DFT results

gaseous IrBr(CO)3⁻, doublet, anion of: bromotricarbonyliridium / ωB97X-D3(BJ) / min. Hirshfeld spin pop., single carbonyl ligand 0.16 / highest Hirshfeld spin population among the CO ligands 0.25
gaseous FeH(CO)3, name: tricarbonylhydridoiron / ωB97X-D3(BJ) / min. Hirshfeld spin pop., single carbonyl ligand -0.05 / highest Hirshfeld spin population among the CO ligands -0.03